Calculated properties

Within r²SCAN, ZrTiCN [R3m, #160] is found to have a L* (CIELAB colour) of 56, a CIE a* of 1, a color parameter b* of -12 and a chroma C* of 12.

Within r²SCAN, MnNi₃Ge₂ [P6₃/mmc, #194] is found to have a L* (CIELAB colour) of 77, a CIE a* of 2, a color parameter b* of 7 and a chroma C* of 8.

Ca3Mg4Ag4 [Immm] was studied in r²SCAN, where its L* (CIELAB colour) equals 90, its CIE a* equals 3, its color parameter b* equals 2 and its chroma C* equals 4.

Within r²SCAN, Ru3ZnAl4 [P4/mmm] is found to have a L* (CIELAB colour) of 76, a CIE a* of -2, a color parameter b* of 9 and a chroma C* of 9.

BaPt₂P₂ [P4/nmm, #129] was studied in r²SCAN, where its L* (CIELAB colour) equals 73, its CIE a* equals -4, its color parameter b* equals 5 and its chroma C* equals 6.

VO₂(B) [C2/m, #12] was studied in r2SCAN+U, where its L* (CIELAB colour) equals 50, its CIE a* equals 0.00, its color parameter b* equals -1 and its chroma C* equals 1.

Within r²SCAN, LaPt2Sn2 [P21/m] is found to have a L* (CIELAB colour) of 76, a CIE a* of 0.00, a color parameter b* of 13 and a chroma C* of 13.

Within r²SCAN, Sr₃Ni₃Ga₄ [R3m, #160] is found to have a L* (CIELAB colour) of 76, a CIE a* of 2, a color parameter b* of 4 and a chroma C* of 5.